With r2SCAN, we obtain for Y₆BiAs₂S₃ (#2) a lattice parameter a of 4.080 Å, a length of lattice vector b of 8.167 Å and a c of 9.100 Å.

Calculations on MgCuAs (#156) with PBEsol yield a ΔHf of -0.29 eV per atom.

Calculations on La3ScZn4 (P4/mmm) with OFR2 yield a DOS within ~0.4 eV of EF of 1.008 states/eV per atom.

Calculations on a 2D form of Zr₂TiS₆ (#12) (2 layers thick) with r2SCAN+D3(BJ) yield an E_vac − E_VBM of 6.55 eV.